Computed values

When Au5AgAl (space group P4/mmm) is calculated with PET-OMAD-S (machine-learned potential), the E_form is -0.16 eV per atom.
We ran rev-vdW-DF2 on In2BNP2 (space group Cm, No. 8) (remark: doubtful: it includes the strain energy of another functional's geometry) and found that its E_form is -0.09 eV per atom.
When W2CuAl intermetallic (space group Pmmm, No. 47) is calculated with PBEsol, the E_form is 0.17 eV per atom.
We ran PET-OMAD-S (machine-learned potential) on ScHf2B6 (scandium hafnium boride) (space group P6/mmm, No. 191) and found that its E_form is -1.02 eV per atom.
We ran PBEsol on BaCa2Pb3S6 (space group C2/m) and found that its E_form is -1.35 eV per atom.
We ran r²SCAN on LuCuSi (lutetium copper silicide) (space group P63mc, No. 186) and found that its E_form is -0.70 eV per atom.
When GaAlO3 (gallium aluminum oxide) (space group Cm, No. 8) is calculated with PBEsol (remark: doubtful: it relaxed to a cell whose proportions differ from the given one's by over 8%), the E_form is -2.44 eV per atom.
When RbPSe3 (space group Immm, No. 71) is calculated with r²SCAN, the E_form is -0.65 eV per atom.
When Cd2HfSnO6 (cadmium hafnium tin oxide) (space group R3, No. 146) is calculated with MS2 (remark: doubtful: it includes the strain energy of another functional's geometry), the E_form is -2.00 eV per atom.
When TiSi3C4 (space group R3m) is calculated with MACE-MPA-0 (machine-learned potential), the E_form is -0.17 eV per atom.
When Pt7Ni (space group Fm-3m) is calculated with AM05, the E_form is -0.03 eV per atom.
When Nb2PdC (space group R-3m) is calculated with PBEsol, the E_form is -0.47 eV per atom.